Calculated properties

According to PBEsol on r2SCAN+rVV10 geometries, a shorted FeCAP made of (001)-oriented Pca21 Hf0.5Zr0.5O2 and (111)-oriented, titanium-terminated TiN electrodes (8 cation planes thick, ordered alloy, rock-salt TiN strained to fit the film, abrupt single-domain model, polarization counted from cubic fluorite, with Zr in place of all the outermost cations at its top interface, polarized toward the top interface) (remark: not checked against measurements) has an out-of-plane electric field in the film (negative if it opposes the polarization) of -2.1 MV/cm.

According to RPBE on r2SCAN+rVV10 geometries, the short-circuited V/PbZr0.5Ti0.5O3/V heterostructure (tetragonal P4mm film, all layers (001)-oriented) (17 cation planes thick, ending in (Zr,Ti)O2, ordered alloy, bcc V strained to fit the film, abrupt single-domain model) (remark: not checked against measurements; the electrode is strained by up to 5.3%; carriers spilled into the film in r2SCAN+rVV10, so barriers and fields reflect a pinned band edge, not the interface) has an out-of-plane electric field in the film (negative if it opposes the polarization) of -0.7 MV/cm.

At the LDA on r2SCAN+rVV10 geometries level, a ferroelectric Pca2_1 Hf0.5Zr0.5O2(001) film sandwiched between Mo(110) electrodes under short-circuit conditions (8 cation planes thick, ordered alloy, bcc Mo strained to fit the film, single domain, polarization counted from cubic fluorite, with In in place of all the outermost cations and 1/2 O removed for each outermost cation at its top interface, polarized away from the top interface) (remark: not checked against measurements; an interface reacted) shows an out-of-plane electric field in the film (negative if it opposes the polarization) of -10.0 MV/cm.

According to r2SCAN+rVV10, a ferroelectric Pca2_1 HfO2(111) film sandwiched between Ru(0001) electrodes under short-circuit conditions (single-domain film of 8 cation planes, atomically sharp contacts to hcp ruthenium strained to match it, polarization with respect to the cubic fluorite phase) (remark: not checked against measurements) has an out-of-plane electric field in the film (negative if it opposes the polarization) of 1.2 MV/cm.

At the RPBE on r2SCAN+rVV10 geometries level, a shorted capacitor of tetragonal (P4mm) PbTiO3 (001) on SrO-ended SrRuO3(001) and under SrO-ended SrVO3(001) (17 cation planes thick, ending in TiO2, cubic perovskite SrRuO3 and cubic perovskite SrVO3 strained to fit the film, abrupt single-domain model, polarized away from the top interface, reached by spontaneous reversal from the opposite polarity) (remark: not checked against measurements; carriers spilled into the film in r2SCAN+rVV10, so barriers and fields reflect a pinned band edge, not the interface) shows an out-of-plane electric field in the film (negative if it opposes the polarization) of -3.4 MV/cm.

At the PBEsol on r2SCAN+rVV10 geometries level, a wurtzite Al0.67Sc0.33N(0001) capacitor with short-circuited Pt(111) electrodes (8 cation planes thick, ordered alloy with zigzag chains of the rarer cation, fcc Pt strained to fit the film, single domain, with In in place of all the outermost cations at its top interface, polarized toward the top interface) (remark: not checked against measurements; a band edge is near the Fermi level in r2SCAN+rVV10, so carriers may spill into the film) shows an out-of-plane electric field in the film (negative if it opposes the polarization) of 6.8 MV/cm.

According to LDA on r2SCAN+rVV10 geometries, a wurtzite-type Al0.67Sc0.33N(0001) capacitor with Ti-terminated TiN(111) electrodes at zero bias (8 cation planes thick, ordered alloy with zigzag chains of the rarer cation, rock-salt TiN strained to fit the film, abrupt single-domain model, with 1/3 H added for each outermost cation at its top interface, polarized toward the top interface) (remark: not checked against measurements; the electrode is strained by up to 5.6%) has an out-of-plane electric field in the film (negative if it opposes the polarization) of 3.9 MV/cm.

According to r2SCAN+rVV10, a wurtzite-type Ga0.67Sc0.33N(0001) capacitor with Si-terminated NiSi2(111) electrodes at zero bias (8 cation planes, zigzag-chain alloy, strained fluorite-type NiSi2 electrodes, atomically sharp interfaces, single domain) (remark: not checked against measurements) has an out-of-plane electric field in the film (negative if it opposes the polarization) of -0.2 MV/cm.

At the r2SCAN+rVV10 level, a shorted capacitor of polar (Pca21) Hf0.5Zr0.5O2 (001) between W(110) electrodes (8 cation planes thick, ordered alloy, bcc W strained to fit the film, abrupt single-domain model, polarization counted from cubic fluorite, with Pt in place of the metal of the electrode's first plane at its top interface, polarized away from the top interface) (remark: not checked against measurements; an electrode reconstructed) shows an out-of-plane electric field in the film (negative if it opposes the polarization) of -1.1 MV/cm.

At the LDA on r2SCAN+rVV10 geometries level, FE Hf0.5Zr0.5O2(111) (Pca2_1) between (111)-oriented iridium plates with no voltage across them (6 cation planes thick, ordered alloy, fcc Ir strained to fit the film, abrupt single-domain model, polarization counted from cubic fluorite, with 1 O added for each outermost cation at its top interface, polarized away from the top interface) (remark: not checked against measurements) shows an out-of-plane electric field in the film (negative if it opposes the polarization) of -5.4 MV/cm.

At the r2SCAN+rVV10 level, FE Hf0.5Zr0.5O2(111) (Pca2_1) between (111)-oriented rhodium plates with no voltage across them (6 cation planes thick, ordered alloy, fcc Rh strained to fit the film, abrupt single-domain model, polarization counted from cubic fluorite, with 1/2 O added and 1/2 H added for each outermost cation at its top interface, polarized away from the top interface) (remark: not checked against measurements) shows an out-of-plane electric field in the film (negative if it opposes the polarization) of -0.4 MV/cm.

At the LDA on r2SCAN+rVV10 geometries level, a shorted capacitor of monoclinic (P21/c) HfO2 (001) between Pt(110) electrodes (8 cation planes thick, clamped to the polar phase's lattice, twofold axis a along the polar phase's long axis, fcc Pt strained to fit the film, abrupt single-domain model) (remark: not checked against measurements; the electrode is strained by up to 6.2%; an electrode reconstructed) shows an out-of-plane electric field in the film (magnitude) of 0.0 MV/cm.